Calculated properties

[DFT (PBEsol)] CsKRb2Mg4P4 [I4mm]: lowest optical phonon at the zone centre (negative if imaginary) = 64.21 cm⁻¹, mean electronic relative permittivity = 6.392, long-wavelength refractive index (mean over directions) = 2.528, birefringence (extraordinary less ordinary index) = -0.244
[HSE06 hybrid DFT] SrTiF5 [C2/c], at 6 GPa: volume = 14 Å³/atom
[r2SCAN meta-GGA] monoclinic SrZn2Cl2F4 [Cm]: highest zone-centre vibration of the computed cell = 427.9 cm⁻¹
[r2SCAN meta-GGA] Ti4C5 [I4/m], on the lattice of Ti4O5: lowest optical phonon at the zone centre (negative if imaginary) = 230.6 cm⁻¹
[PET-OMAD-S (machine-learned potential)] rhombohedral Mg2Cd3Se5 [R-3m], +1.8% shear, axes [1-100] and [11-20] (remark: without LO-TO splitting): highest zone-center phonon = 278 cm-1
[DFT (PBEsol)] tetragonal Be2STe [I-42d], +3.6% (001) biaxial strain: static dielectric constant = 9
[r2SCAN meta-GGA] orthorhombic TiW2C2 [Immm]: density of states within about 0.2 eV of the Fermi level = 0.403 states/eV per atom
[HSE06 hybrid DFT] rhombohedral CdGa4Sb4Se [R3m]: calculated smallest direct gap = 0.745 eV